Simulation summary

Mg2RhAu [P4/mmm] was studied in MACE-MPA-0 (machine-learned potential), where its elastic constant C44 equals 55.23 GPa and its Poisson's ratio (Hill average) equals 0.306.
Within PET-MAD-S 1.6 (machine-learned potential), rhombohedral SrMgAgZn [R3m, #160] is found to have an elastic constant C44 of 13.83 GPa, a Poisson's ratio (Hill average) of 0.292, a longitudinal speed of sound in a polycrystal of 3.599 km/s, a transverse speed of sound in a polycrystal of 1.950 km/s and an elastic Debye temperature of 219.2 K.
tetragonal WRu5Si4 [P4/mmm, #123] was studied in GGA-PBEsol, where its elastic constant C44 equals 92.54 GPa and its Poisson's ratio (Hill average) equals 0.313.
Within PET-MAD-S 1.6 (machine-learned potential), tetragonal Ti2NbRh3 [P4/mmm, #123] is found to have an elastic constant C44 of 69.59 GPa, a Poisson's ratio (Hill average) of 0.373, a longitudinal speed of sound in a polycrystal of 5.131 km/s, a transverse speed of sound in a polycrystal of 2.305 km/s and an elastic Debye temperature of 313.3 K.
Within PET-MAD-S 1.6 (machine-learned potential), rhombohedral Mg4PtSn [R-3m, #166] is found to have an elastic constant C44 of 20.35 GPa and a Poisson's ratio (Hill average) of 0.308.
Sc3Au2Cu [P-3m1] was studied in PET-OMAD-S (machine-learned potential), where its elastic constant C44 equals 34.06 GPa and its Poisson's ratio (Hill average) equals 0.334.
Within PET-OMat-S+D3(BJ) (machine-learned potential), tetragonal Ga2GeTe [I-42d, #122] is found to have an elastic constant C44 of 36.07 GPa, a Poisson's ratio (Hill average) of 0.265, a longitudinal speed of sound in a polycrystal of 4.030 km/s, a transverse speed of sound in a polycrystal of 2.278 km/s and an elastic Debye temperature of 252.4 K.
tetragonal Ta2Mn [I4/mmm, #139] was studied in MACE-MPA-0 (machine-learned potential), where its elastic constant C44 equals 107.7 GPa, its Poisson's ratio (Hill average) equals 0.336, its longitudinal speed of sound in a polycrystal equals 5.164 km/s, its transverse speed of sound in a polycrystal equals 2.564 km/s and its elastic Debye temperature equals 342.8 K.
tetragonal Cs2WOBrCl4 [I4mm, #107] was studied in PET-MAD-S 1.6 (machine-learned potential), where its elastic constant C44 equals 7.91 GPa, its highest zone-centre vibration of the computed cell equals 989.5 cm⁻¹, its energy of mixing from Cs2WOBr5 and Cs2WOCl5 in the I4mm structure equals 3.777 meV/atom, its Poisson's ratio (Hill average) equals 0.233, its longitudinal speed of sound in a polycrystal equals 2.222 km/s and its transverse speed of sound in a polycrystal equals 1.311 km/s.
Within PET-OMAD-S (machine-learned potential), trigonal W3IrPtAl3 [P3, #143] is found to have an elastic constant C44 of 111.5 GPa, a highest zone-centre vibration of the computed cell of 495.2 cm⁻¹, a Poisson's ratio (Hill average) of 0.332, a longitudinal speed of sound in a polycrystal of 4.880 km/s, a transverse speed of sound in a polycrystal of 2.448 km/s and an elastic Debye temperature of 332.1 K.
Within r²SCAN, rhombohedral ordered Ba0.5Sr0.5TlI3 [R3, #146] is found to have an elastic constant C44 of 5.26 GPa, a Poisson's ratio (Hill average) of 0.392, a longitudinal speed of sound in a polycrystal of 2.052 km/s, a transverse speed of sound in a polycrystal of 0.866 km/s and an elastic Debye temperature of 79.02 K.
Within MACE-MPA-0 (machine-learned potential), Pd2Cu7 [P-31m] is found to have an elastic constant C44 of 51.03 GPa, a Poisson's ratio (Hill average) of 0.336, a longitudinal speed of sound in a polycrystal of 4.785 km/s, a transverse speed of sound in a polycrystal of 2.380 km/s and an elastic Debye temperature of 339.0 K.